Sr2HgB2O6 in R-3m (-3% biaxial strain in the (0001) plane) was studied in DFT-PBE, where its electron effective mass m* equals 0.36 m_e.